Computed values

Task: estimate the PW91 result for rutile HfO2.
Answer: ΔE relative to P21/c 27.04 meV atom⁻¹